(001) slab in vacuum with 6 cation layers cleaved from bulk θ-Al2O3 (space group C2/m), 11.8 × 2.9 × 5.6 Å cell setting, 2×1 lateral supercell, uptake of 2 HCl per 34 Å² of each surface
functional: r2SCAN+rVV10
remark: not checked against measurements
bulk-referenced out-of-plane strain between cation planes 1 and 2 (labeled from the surface, two-face average): -0.1 %
bulk-referenced out-of-plane strain between cation planes 2 and 3 (labeled from the surface, two-face average): 0.1 %
bulk-referenced out-of-plane strain between cation planes 3 and 4 (labeled from the surface, two-face average): 0.1 %

an O vacancy near the interface of amorphous Al2O3 on amorphous InGa3Zn2O8, 0.3 Å into the amorphous InGa3Zn2O8 from interface 1, total charge 0, reaction: the O vacancy + H2 → 2 H on its cations
functional: r2SCAN+rVV10
remark: one path at one site in one model; the products have a lower arrangement; not checked against measurements
final-state energy relative to the isolated neutral site and gas-phase H2: 0.92 eV

gas-phase ion-pair formation e⁻ + CuCl(NMe3) → CuCl⁻ + NMe3⁺ + e⁻
functional: ωB97M-V//ωB97X-D3(BJ)
remark: not checked against measurements
0 K thermochemical limit for the reaction: 8.27 eV

hydroxylated monoclinic HfO2(-111), with 2.3 terminal OH and 2.3 bridging OH per nm², after replacing 3.1 OH per nm² by F, removal of one surface atom as HfF4(g), 1.31 nm² cell
functional: rev-vdW-DF2//r2SCAN+rVV10
remark: not checked against measurements; an upper bound
minimum removal energy over the sites sampled, any ligands coming from the surface: 6.04 eV

gas-phase reaction Al(CH3CH(CH2)CH3)2(CH2CHCH2) → Al(CH3CH(CH2)CH3)2 + CH2CHCH2
functional: a collision-limit estimate on CCSD(T)//PBE0-D3(BJ) with Lindemann falloff
remark: not checked against measurements; the program warned about an electronic state
common logarithm of an upper bound to k in s⁻¹ at 300 °C, N2 bath gas at 100 Pa: -6.4

gas-phase reaction Zr(MeCp)2Me(OMe) → Zr(MeCp)2HMe + HCHO
functional: transition-state theory on PBE0-D3(BJ)
remark: not checked against measurements; the saddle lies below the separated products
log10 of the high-pressure-limit rate constant in s⁻¹ at 200 °C: -12.9
log10 of the high-pressure-limit rate constant in s⁻¹ at 300 °C: -8.5
log10 of the high-pressure-limit rate constant in s⁻¹ at 400 °C: -5.3

two-atom system of uncharged H and Ar in free space, zero of energy at infinitely separated atoms, lowest electronic state obtained
functional: scalar-relativistic Hartree-Fock
remark: not checked against measurements
pair potential V(r) at r = 1.2 Å: 4.455 eV
pair potential V(r) at r = 1.3 Å: 3.491 eV
pair potential V(r) at r = 1.4 Å: 2.734 eV
pair potential V(r) at r = 1.5 Å: 2.137 eV
pair potential V(r) at r = 1.6 Å: 1.665 eV
pair potential V(r) at r = 1.8 Å: 0.997 eV

4H-carborundum, substitutional Be impurity at the C site (Be_{C}), at a cubic (k) C lattice site, total spin moment 3 μB in the +1 charge state and 2 μB in the 0 charge state
functional: hybrid DFT (HSE06)
remark: one charge is never the lowest (negative U); the same atoms are lower as another defect; the spin is unsure
mass-weighted atomic displacement between the relaxed +1 and 0 charge states: 1.10 amu^½ Å
maximum ionic displacement between the +1 and 0 charge states: 0.12 Å

CH2CH(C)O adsorbed on the Rh (211) facet
functional: optB88-vdW//rev-vdW-DF2
remark: the same calculation in rev-vdW-DF2 missed its lab check
formation energy relative to CH4(g), H2O(g) and H2(g): 3.08 eV

bare Ru(0001), C atom (in C14H17Ru; bonded to 3 C and Ru; C-C 1.44 to 1.50 Å, C-Ru 2.18 Å) of the adsorbed product of the step Ru(EtCp)2 → C14H17Ru* + H* (Ru(EtCp)2 dissociates at a C-H bond of an ethyl's CH3), coverage 0.99 per nm²
functional: RPBE ΔSCF on r2SCAN+rVV10 geometries
remark: its lab check passed, but had no case like this; the product may have lower forms
C 1s core-level binding energy (CLBE, Fermi-level reference, aligned to one measured peak): 285.30 eV

two-atom system of uncharged N and As in free space, most stable electronic state found, plus sign indicates excess positive charge on the As side
functional: scalar-relativistic r2SCAN
dipole moment with the atoms 1.5 Å apart: 2.91 D

elementary step TiHNCl* → TiHN* + Cl* at the N/Ti-terminated (100) surface of TiN
functional: harmonic transition-state theory on RPBE//rev-vdW-DF2
decadic logarithm of the forward rate coefficient in s⁻¹ at 200 °C: -1.3
decadic logarithm of the forward rate coefficient in s⁻¹ at 300 °C: 1.1
decadic logarithm of the forward rate coefficient in s⁻¹ at 400 °C: 2.9
log10 of the site-normalized backward rate constant in s⁻¹ at unit coverages, 300 °C: 11.2

La on Ta's site in a stack of amorphous Al2O3 between TaN(001) electrodes with 4.8 more O per nm², 0.8 Å from the electrode's outer plane at interface 1, at a site bonded to 5 N + 1 O, 8.0×10¹³ per cm²
functional: hybrid DFT (HSE06)
remark: one site in one model
qB(La), the net Bader charge: 2.06 e

dangling orbital on arsenic back-bonded to two Ga atoms close to where Al2O3 meets the As-terminated (001) face of GaAs, 0.7 Å into the GaAs from interface 1, the upper As-terminated (001) face of GaAs against Al2O3, total charge +1, reaction: As-H + H in a bond of the channel → bare As + H2
functional: r2SCAN + transition-state theory with a kT/h prefactor
remark: one path at one site in one model; the bonds that change differ from those named; an end point may not be fully relaxed; a higher saddle may be missing; more than one step, with one saddle converged; the path dips below its start; the reactants have a lower arrangement; not checked against measurements
log10(kf/s⁻¹) with zero-point energy correction at 125 °C: 4.2
log10(kf/s⁻¹) with zero-point energy correction at 400 °C: 8.0

In-Ga-Zn oxide (amorphous, 2:1:2 metal atomic ratio), O atom (bonded to 2 In, 1 Ga and 1 Zn; 2.75 Å from the defect) at an O vacancy (charge 0; the missing O was bonded to 1 In and 2 Ga; nearest metals Ga at 1.6 Å, Ga at 1.6 Å, In at 2.7 Å, Ga at 3.2 Å and Zn at 3.3 Å)
functional: DFT (r2SCAN)
remark: not checked against measurements; a learned potential made the glass; with the core hole its sign may differ
initial-state O 1s core-level binding energy shift relative to the O average in the defect-free film: 0.55 eV
initial-state O 1s core-level binding energy shift relative to the same atom in the defect-free structure: -0.03 eV

bixbyite indium sesquioxide in Ia-3, cubic, substitutional W impurity at the In site paired with an O interstitial (W_{In}–O_{i}), charge +3, on the In site with 6 O at 2.13 to 2.23 Å, atom: In with 6 O at 2.08 to 2.39 Å, 3.4 Å from the defect
functional: PBEsol ΔSCF on r2SCAN geometries
remark: such values missed their lab check, which had only other elements
indium 3d core-electron binding energy minus its value at the same site in the defect-free lattice: 1.20 eV
In 3d core-level shift with respect to the site-averaged pristine bulk value: 1.22 eV

single Hf atom on free-standing monolayer 1H-WS2 with a single W vacancy, adsorbed state, relaxed
functional: r2SCAN+rVV10
Bader effective charge of Hf, positive for electron loss: 1.97 e
μ_Hf (Hirshfeld): 0.00 μ_B
spin moment of the whole cell (N↑ − N↓): 0 μ_B
shortest Hf-S distance: 2.49 Å
shortest Hf-W distance: 3.20 Å

the aqueous cleavage of the Si-O bond of Si(CH(CH3)2)(OH)2-OSiH3 (a cluster model of a low-k film or a silane's monolayer) by HF with H3O⁺, 3 further explicit waters, etchant at 1 mol/L, its parts already together, associative path
functional: ωB97M-V/SMD//B3LYP-D4
remark: this method missed its lab check
Gibbs free energy barrier at 25 °C (largest rise from the reactants or any preceding minimum): 67.1 kJ/mol
log10 of the pseudo-first-order Eyring rate constant per bond in s⁻¹ at 25 °C and 1 mol/L preassociated etchant: 1.0

P21/c Hf0.5Zr0.5O2 with 6.25% of the cations replaced by Sr, charge-balanced by O vacancies at 3.12% site concentration, fully relaxed, single Hf15Zr15Sr2O62 SQS
functional: r2SCAN+rVV10
average Bader charge of Sr: 1.60 e
average Bader charge of Hf: 2.71 e
average Bader charge of Zr: 2.67 e
average Bader charge of O: -1.35 e

gaseous Pd(acac)2, name: bis(acetylacetonato)palladium
functional: ωB97M-V//ωB97X-D3(BJ)
ΔE for cation relaxation from the neutral equilibrium structure: -0.24 eV

clean Cu(111) surface, reaction Ru(dmbd)(CO)3 → Ru(dmbd)(CO)2* + CO* (Ru(dmbd)(CO)3 = tricarbonyl(2,3-dimethylbutadiene)ruthenium) at a full inhibitor layer of pyridine (bound by pyridine → C5H4N* + ½ H2; 4.7 per nm²), less one molecule per cell,, supercell area of 1.48 nm²
functional: r2SCAN+rVV10
remark: not checked against measurements
adsorbed-product state energy with respect to the isolated reactants: -0.37 eV

substitutional F on the O site in the W(110)/m-HfO2(010)/W(110) metal–insulator–metal stack, 9.7 angstrom from the electrode's outer atomic plane at interface no. 1, inside monoclinic HfO2, bonding partners 3 Hf, 9.4×10¹³ per square centimetre
functional: hybrid DFT (HSE06)
remark: one site in one model
charge state q(EF = EF,electrode): 1 e
number of electrons transferred from the defect to the electrode (Bader): 0.26
nearest-neighbor distance of the F atom, to Hf: 2.16 Å
qB(F), the net Bader charge: -0.82 e

Al3Sc (scandium trialuminide) in Pm-3m, cubic, Ar at a vacancy trap on the Sc sublattice, Ar coordinated by 12 Al
functional: RPBE on rescaled r2SCAN geometries
remark: not checked against measurements; the small cell strains the interstitial, raising its energy
binding energy of interstitial argon to the vacancy excluding ZPE (positive for attraction): 3.72 eV
zero-point-corrected vacancy binding energy E_bind of interstitial Ar (ZPE from r2SCAN, positive when binding is favorable): 3.71 eV

gaseous ZnCl⁻, singlet, anion of: zinc monochloride
functional: ωB97X-D3(BJ)
charge on the Zn atom from Hirshfeld population analysis (HPA): -0.36 e
charge on the Cl atom from Hirshfeld population analysis (HPA): -0.64 e

In-Ga-Zn oxide (amorphous, 1:4:1 metal atomic ratio), Ga atom (bonded to 4 O; 2.70 Å from the defect) at an O vacancy (charge +2; the missing O was bonded to 1 In and 2 Ga; nearest metals In at 2.2 Å, Ga at 2.7 Å, Ga at 2.8 Å, In at 3.3 Å and Ga at 3.5 Å)
functional: LAK on r2SCAN geometries
remark: such values missed their lab check; a learned potential made the glass
C_Q(⁷¹Ga): -22.6 MHz

the gas-phase reaction Ag(OtBu) → Ag(OH) + Me2C=CH2
functional: r2SCAN-D4//PBE0-D3(BJ)
remark: not checked against measurements
ΔrH(298 K): 74.2 kJ/mol

a (001) superlattice of perovskite SrTiO3 and BaZrO3, 1 and 1 cation planes in turn, stress-free, space group Pc, pseudocubic axes a ≤ b, single domain at 0 K and fixed strain
functional: DFT (PBEsol)
remark: the same calculation in r2SCAN+rVV10 missed its lab check; the cell is polar, so this may be a frozen ferroelectric's response; omits the quantum motion that keeps real SrTiO3 non-polar
directionally averaged static relative permittivity εr: 44.4
static εr normal to the layers: 53.6
static κ along the a axis: 39.7
static relative permittivity along the b axis: 39.7
c-axis static κ: 53.6

gaseous CrH2⁺, sextet, rearranged, cation of: chromium dihydride
functional: ωB97X-D3(BJ)
ZPE: 0.344 eV

cubic perovskite ScRh3B, at the r2SCAN equilibrium geometry
functional: LAK + Boltzmann transport with a constant mean free path
remark: the same calculation in r2SCAN missed its lab check
ordinary low-field Hall coefficient RH at 295 K (negative for electrons): 1.16 ×10⁻¹⁰ m³/C

clean GaAs(110), C atom (in C2H5Zn; bonded to 3 H and C) of reacted ZnEt2 (split into C2H5Zn (on As) and C2H5 (on Ga)), at a coverage of 0.74/nm²
functional: r2SCAN ΔSCF on r2SCAN+rVV10 geometries
remark: not checked against measurements; other products may be lower
core-level C 1s binding-energy shift (relative to C bonded to 3 H and C in gaseous ZnEt2): -1.03 eV
initial-state part of the C 1s shift (relative to C bonded to 3 H and C in gaseous ZnEt2): 0.58 eV
final-state (screening) part of the C 1s shift (relative to C bonded to 3 H and C in gaseous ZnEt2): -1.61 eV

Si0.5Ge0.5(100)-(2×1), with one H on each dimer atom, etch step (*Si)2SiF2 + HF(g) + H2O(g) → (*Si)SiF3 + *SiH + H2O(g) (HF breaking the Si-Si back bond, with H2O as the proton's relay; once the site has reacted with 1 HF), at the Si that starts bonded to F at 1.60, F at 1.61, Si at 2.34 and Si at 2.35 Å, whose 2.35 Å bond breaks, 1.22 nm² cell
functional: r2SCAN+rVV10
remark: one random arrangement of the alloy
outward dipole moment of the cell at the TS relative to the unreacted surface: 0.28 e Å
charge q on the reacting F at the TS geometry by Hirshfeld partitioning: -0.19 e
charge q on the reacting O at the TS geometry by Hirshfeld partitioning: -0.07 e
dipole moment change Δμz per cell (z pointing out of the surface, after minus before the step, any volatile product removed): -0.07 e Å

splitting of a free SiOCl molecule into neutral SiCl and O fragments
functional: PBE0-D3(BJ)//ωB97X-D3(BJ)
remark: not checked against measurements
0 K bond dissociation energy: 5.48 eV